A (001)-oriented surface of ordered Ge0.5Si0.5O2 (space group P2_1, monoclinic) (14.1 Å thick film) was studied in HSE06@PBE, where its VBM depth below vacuum equals 9.47 eV.